formula, case, theory, remark, Bader effective charge of chlorine in the ground state [e], atoms-in-molecules (AIM) charge on Cl with the core vacancy present and its charge counted [e], "ΔN_Bader of the adsorbate (core-hole state minus ground state, overestimates charge transfer)"
(2×2)-O_hcp/Ru(0001) at θ_O = 0.25, "Cl atom (bonded to W, and to 2 Ru of the surface) of intact adsorbed WOCl4, θ = 0.99 nm⁻²", r²SCAN on r²SCAN+rVV10 geometries, "at best metastable, as a reacted form is lower", -0.44, -0.01, 0.67